compound, symmetry, system, functional, result
Sn2Si3C4Ge, P3m1, +1% uniaxial strain along [11-20], LAK, average DOS within approximately ±0.2 eV of the Fermi level 0.082 states/eV per atom
Ti4CO, P2/m, at the lattice parameters of Zr4CO, MS0, average DOS within approximately ±0.2 eV of the Fermi level 0.807 states/eV per atom
Lu2PdZnO6, R-3, -, MACE-MPA-0 (machine-learned potential), incompressibility 132 GPa
Sr2AgHg, Amm2, -, HSE06, lowest optical phonon frequency at Γ (imaginary shown as negative) 58.72 cm-1